First-principles data

At the HSE06 level, a C dangling bond (backed by three Si, a C adatom over a second-layer C) with added NH2 near the interface of SiO2 on the polar faces of 4H-SiC (a-SiO₂, 0.4 Å from interface 1 with the Si-terminated (0001) face of 4H-SiC) (remark: one site in one model; the site was built around H, so may be tight; a lower structure may be missing; its depth differs with its charge; not checked against measurements) shows a binding energy (positive if bound) relative to a free NH2 radical (charge 0 before and after) of 3.70 eV and a binding energy (positive if bound) relative to a free NH2 radical (Fermi level at the CBM of 4H-SiC) of 3.70 eV. At the HSE06 level, a Si dangling bond (backed by one Ge, one O and one Si) with added NH2 near the interface of HfO2/SiO2 on Si0.5Ge0.5(001) strained to Si (0.6 Å beneath interface 1 in Si₀.₅Ge₀.₅, upper (001) Si₀.₅Ge₀.₅–SiO₂ interface) (remark: one site in one model; the site was built around H, so may be tight; a lower structure may be missing; not checked against measurements) shows a binding energy (positive if bound) relative to a free NH2 radical (charge 0 before and after) of 3.88 eV, a binding energy (positive if bound) relative to a free NH2 radical (Fermi level at the VBM of Si0.5Ge0.5) of 3.88 eV, a binding energy (positive if bound) relative to a free NH2 radical (Fermi level at mid-gap of Si0.5Ge0.5) of 3.88 eV and a binding energy (positive if bound) relative to a free NH2 radical (Fermi level at the CBM of Si0.5Ge0.5) of 3.88 eV. At the HISS level, an As dangling bond (backed by two Ga and one As) with added NH2 near the interface of Al2O3 on As-terminated GaAs(001) (1.2 Å into the GaAs from interface 2, the lower As-terminated (001) face of GaAs against Al2O3) (remark: one site in one model; the site was built around H, so may be tight; a lower structure may be missing; the passivant also bonds to other atoms; not checked against measurements) shows a binding energy (positive if bound) relative to a free NH2 radical (charge -1 before and after) of 1.24 eV, a binding energy (positive if bound) relative to a free NH2 radical (Fermi level at the VBM of GaAs) of 2.61 eV, a binding energy (positive if bound) relative to a free NH2 radical (Fermi level at mid-gap of GaAs) of 1.80 eV and a binding energy (positive if bound) relative to a free NH2 radical (Fermi level at the CBM of GaAs) of 1.35 eV.